DFT results

| Compound | System | Theory | Result |
|---|---|---|---|
| Hhfac(ads) → hfac(ads) + H(ads) on Ir(100) | Hhfac: hexafluoroacetylacetone (enol), hfac: hexafluoroacetylacetonate | rev-vdW-DF2 | O-H bond length in the transition state (breaking bond) 1.33 Å; absolute value of the transition-state imaginary frequency, frozen slab 1386 cm-1; net Bader charge on the adsorbate in the activated complex -0.81 e; zero-point vibrational energy correction to the forward reaction barrier -0.19 eV |
| surface reaction HCOOH* → HCOO* + H* over Ru(0001) at a chd coverage of 1.9 per nm² | 1.59 nm² cell, chd: 1,3-cyclohexadiene | rev-vdW-DF2 | O-H bond length in the transition state (breaking bond) 1.34 Å; absolute value of the transition-state imaginary frequency, frozen slab 1048 cm-1; net Bader charge on the adsorbate in the activated complex -0.42 e; zero-point vibrational energy correction to the forward reaction barrier -0.17 eV |
| H<sub>2</sub>O* → OH* + H* on Mo(110) already carrying 2.9 × 10¹⁴ (CH<sub>3</sub>)<sub>3</sub>CN/cm² | periodic surface cell of 1.75 square nanometres | rev-vdW-DF2 | O-H bond length in the transition state (breaking bond) 1.17 Å; absolute value of the transition-state imaginary frequency, frozen slab 1013 cm-1; net Bader charge on the adsorbate in the activated complex -0.34 e; zero-point vibrational energy correction to the forward reaction barrier -0.17 eV |
| the reaction HCOOH* + Br* → HCOO* + HBr* on W(110) | - | rev-vdW-DF2 | O-H bond length in the transition state (breaking bond) 2.54 Å; TS H···Br distance (bond formation) 1.46 Å; absolute value of the transition-state imaginary frequency, frozen slab 108 cm-1; net Bader charge on the adsorbate in the activated complex -1.39 e; zero-point vibrational energy correction to the forward reaction barrier -0.14 eV |